First-principles data

Cd2SiAs4 (Pnma) | hybrid DFT (HSE06) | calculated min. direct gap 1.15 eV
scheelite F4LiLu | hybrid DFT (HSE06) | calculated min. direct gap 10.12 eV | calculated SOC-corrected band gap 10.02 eV; vs expt.: band gap = 10.4 eV (scheelite, single crystal), band gap = 11.0 eV (scheelite)
Ga4Sb2SeSn (I-4, No. 82) | hybrid DFT (HSE06) | calculated min. direct gap 0.44 eV | calculated SOC-corrected band gap 0.24 eV
Se3SiTl2 (P-1, No. 2) | hybrid DFT (HSE06) | calculated min. direct gap 2.20 eV